Within r2SCAN, rhombohedral Al2HfO6Zn (R3) is found to have an electron band mass of 0.47 m0. Within PBEsol, MgCd4O5 (I4/m) (-1% biaxial strain in the (100) plane) (remark: without LO-TO splitting) is found to have a highest phonon wavenumber at q = 0 (without LO–TO splitting) of 432 cm-1. Within DD-r²SCANH, monoclinic Cu2MgSeSiTe3 (Cm) is found to have a calculated band gap E_g of 1.74 eV. tetragonal CdRh5 (P4/mmm) was studied in HSE06, where its wavenumber of the lowest-lying optical phonon at the Brillouin zone centre (negative if imaginary) equals 83.78 cm-1.